Computed values

(10-11)-oriented strontium metatantalate surface in No. 162, 10.4 Å slab
functional: r2SCAN+rVV10
calculated minimum direct band gap: 4.918 eV
expt.: bulk SrTa2O6 (orthorhombic, Pnma): band gap = 4.4 eV

BaHAt in P4/nmm, (100) surface, 11.8 Å film
functional: HSEsol
calculated minimum direct band gap: 3.598 eV